An O atom (bonded to 1 In, 1 Ga and 2 Zn; 3.74 Å from the defect) at interstitial H (charge -1; as a hydroxyl; nearest metals Ga at 2.4 Å, Zn at 2.5 Å, Ga at 2.7 Å, In at 2.9 Å and Zn at 3.0 Å) in InGaZnO4 (amorphous, low density, 5.53 g/cm³) was studied in r2SCAN (remark: not checked against measurements; a learned potential made the glass; metals trap two of the electrons, and in HSE06 such forms are almost never as stable as charge +1; includes a lasting rearrangement of the glass; without the cell's charged background, about 0.2 eV higher per unit of positive charge; with the core hole its sign may differ), where its O 1s binding energy shift without final-state effects, relative to the O average in the defect-free film equals -0.23 eV and its change in the atom's initial-state O 1s binding energy on introducing the defect equals -0.09 eV.